crystal	space group	system	theory	result
rutile germanium oxide	#136	+2% [100] uniaxial strain, lateral dimensions fixed	PBEsol	energy relative to the unstrained cell 2.940 meV/atom; uniaxial stress, positive in tension 5.549 GPa
KLaHf2O6	#121	-	r2SCANh	calculated smallest direct gap 5.453 eV